Compound  Space group  System  Method  Remark  Result
Cr2Ti  Fd-3m  Sb_Ti center, 25% Sb-doped  GGA-PBEsol  -  DOS within ~0.4 eV of EF 0.708 states/eV per atom
Ba2CoNZn  P4/mmm  Fe_Zn center, substitution level 1/6  r²SCAN  doubtful  DOS within ~0.4 eV of EF 0.589 states/eV per atom; spin polarisation of the electronic states near the Fermi level -14.74 %; net magnetic moment of the simulation cell (spin only) 4.096 Bohr magnetons; largest local magnetic moment (spin contribution) 2.953 Bohr magnetons
TaWSe3Te  Imm2  neutral Cu interstitial, 24-atom cell  r2SCAN+SOC  -  DOS within ~0.4 eV of EF 0.252 states/eV per atom
Al3RhRu2  P-3m1  -  TM  -  DOS within ~0.4 eV of EF 0.572 states/eV per atom
Ag2HfTi  P4mm  -  GGA-PBEsol  -  DOS within ~0.4 eV of EF 0.567 states/eV per atom
Ag2AuSn2  I4mm  -  r²SCAN  -  DOS within ~0.4 eV of EF 0.345 states/eV per atom
Ta10W  C2/m  -  HSE12s  -  DOS within ~0.4 eV of EF 1.022 states/eV per atom
RuTi3  P4/mmm  Ta_Ti center (14-fold site), substitution level 1/24  r²SCAN  -  DOS within ~0.4 eV of EF 1.076 states/eV per atom
BaYB12  Fm-3m  La substituting for Ba, 1 in 4  r²SCAN  -  DOS within ~0.4 eV of EF 0.092 states/eV per atom
HfVS2Se2  -  sheet  r²SCAN  -  DOS within ~0.4 eV of EF 0.353 states/eV per atom; spin polarisation of the electronic states near the Fermi level 74.15 %; largest local magnetic moment (spin contribution) 1.280 Bohr magnetons
Hf3IrRu2  P4/mmm  neutral v_Hf center (next to 8 Ru), 24-atom supercell  HSEsol  -  DOS within ~0.4 eV of EF 0.209 states/eV per atom
Al2BaGe2La  P-3m1  -  GGA-PBEsol  -  DOS within ~0.4 eV of EF 0.462 states/eV per atom
Mg5Rh4Bi  P4/mmm  Pt substituting for Rh (14-fold site), 1 in 16  GGA-PBEsol  -  DOS within ~0.4 eV of EF 0.511 states/eV per atom
AuCu5Sn6  P-3m1  Sb_Sn center (site 2 of 3), 5.56% Sb-doped  GGA-PBEsol  -  DOS within ~0.4 eV of EF 0.324 states/eV per atom
C4CrNbTa2  R3m  Hf_Nb center, substitution level 1/4  HSE12  -  DOS within ~0.4 eV of EF 0.201 states/eV per atom; spin polarisation of the electronic states near the Fermi level -4.57 %; net magnetic moment of the simulation cell (spin only) 10.23 Bohr magnetons; largest local magnetic moment (spin contribution) 2.556 Bohr magnetons
copper indium ditelluride  R3m  neutral In_Cu center, 28-atom supercell  rev-vdW-DF2  -  DOS within ~0.4 eV of EF 0.245 states/eV per atom